Computed values

Compound & Symmetry & Method & Formation energy [eV/atom] \\
\hline
C$_7$H$_7$MnN$_7$O & Cc & r2SCAN+rVV10 & -0.03 \\
Hf3V2Ga6 & Pmmn & r2SCAN & -0.49 \\
UZnRbTe$_3$ & P2$_1$/m & r2SCAN+rVV10 & -0.97 \\
Cd$_2$SiS$_4$ & I$\bar{4}$2m & r2SCAN+rVV10 & -0.79 \\
Al$_2$AgBa & Cmcm & r2SCAN & -0.28 \\
InIr$_3$B & Pm$\bar{3}$m & r2SCAN & -0.13 \\
Pd$_2$MgP & Pnma & r2SCAN & -0.68 \\
ordered Sr$_{1.5}$Ca$_{0.5}$Ga & Immm & r2SCAN & -0.25 \\
Au$_2$SrGe$_2$ & I4/mmm & r2SCAN & -0.51 \\
Sc6Ir2Ga & Immm & r2SCAN & -0.71 \\
La6Co2Zn & Immm & r2SCAN & -0.08 \\
RhCaTeO$_6$ & P312 & r2SCAN & -1.61 \\
Np$_3$AcTl$_2$O$_{12}$ & R$\bar{3}$m & r2SCAN & -2.70 \\
AcLuS$_3$ & Cmcm & r2SCAN & -2.46 \\
Tl4Cd3F10 & I4/mmm & r2SCAN & -2.20 \\
NpK$_2$Cs$_3$F$_9$ & P$\bar{3}$m1 & r2SCAN+U & -3.30 \\